Calculated properties

When the (100) surface of Ir2Pt in I4/mmm (5.5 Å film) is calculated with HSE06, the workfunction is 5.17 eV.
We ran HSE03 on a sheet of HfSbTe4 in C2/m (2 layers) and found that its workfunction is 5.34 eV.